Simulation summary

| Crystal | Space group | System | Functional | E_vac − E_CBM [eV] |
|---|---|---|---|---|
| MoS6WZr | Cm | isolated sheet, 1 layer | r2SCAN+rVV10 | 5.94 |
| PdPS | Pbcn | sheet, 1 layer | LDA | 4.78 |